DFT-PBE run on Sr2ZrTiO6 (space group Amm2) (remark: doubtful: it includes the strain energy of another functional's geometry) finished: formation energy = -3.2 eV per atom
PBEsol+D3(BJ) run on BaLaAg10 (space group Pmmm) (remark: doubtful: it includes the strain energy of another functional's geometry) finished: formation energy = 0.0 eV per atom
DFT-PBEsol run on rhombohedral SnPbSe2 (space group R-3m) finished: formation energy = -0.5 eV per atom
DFT-PBE run on tetragonal NbCoAl2 (space group I-4m2) (remark: doubtful: it includes the strain energy of another functional's geometry) finished: formation energy = -0.2 eV per atom
DFT-PBEsol run on orthorhombic Sr2SnTiO6 (space group Pmm2) finished: formation energy = -2.8 eV per atom
DFT-PBE run on monoclinic ZrTiSiGe (space group Pm) (remark: doubtful: it includes the strain energy of another functional's geometry) finished: formation energy = -0.7 eV per atom
DFT-PBEsol run on rhombohedral Hf2CB (space group R-3m) finished: formation energy = -0.8 eV per atom
MACE-MPA-0 (machine-learned potential) run on beta-Ag2Te (space group P2_1/c) finished: formation energy = -0.1 eV per atom; vs lab value: formation enthalpy = -37.2 kJ/mol, or -0.129 eV/atom (298 K)
WC run on tetragonal Cs2LiInI6 (space group P4/mmm) finished: formation energy = -1.5 eV per atom
DFT-PBE run on hexagonal Mg2LaMn9 (space group P6_3/mmc) finished: formation energy = 0.2 eV per atom
DFT-PBEsol run on cubic ZrSc3N4 (space group Pm-3m) finished: formation energy = -2.1 eV per atom
DFT-PBE run on rhombohedral Mn3Fe3O8 (space group R-3m) (remark: not the ground state) finished: formation energy = -1.3 eV per atom
DFT (LDA) run on tetragonal CoNiGeSi (space group P4mm) (remark: doubtful: it includes the strain energy of another functional's geometry) finished: formation energy = -0.4 eV per atom
DFT-PBE run on tetragonal TaNbN (space group P4/nmm) finished: formation energy = -0.7 eV per atom
DFT-PBEsol run on monoclinic HfSi2N4 (space group Cc) (remark: doubtful: it includes the strain energy of another functional's geometry) finished: formation energy = -1.3 eV per atom
SevenNet-l3i5+D3(BJ) (machine-learned potential) run on triclinic Hf2ZrSi3O12 (space group P1) finished: formation energy = -3.0 eV per atom